According to DFT (PBEsol), SrLiBi [P-6m2] has a ΔEf of -0.8 eV/atom.
According to r2SCAN meta-GGA, trigonal NbTi2SiC4 [P3m1, #156] has a ΔEf of -0.2 eV/atom.
At the DFT (PBEsol) level, tetragonal intermetallic Lu2ZrIn [P4/mmm, #123] shows a ΔEf of -0.2 eV/atom.
At the PET-OMat-S+D3(BJ) (machine-learned potential) level, monoclinic indium aluminum sulfide (InAl2S3) [C2/m, #12] shows a ΔEf of -0.8 eV/atom.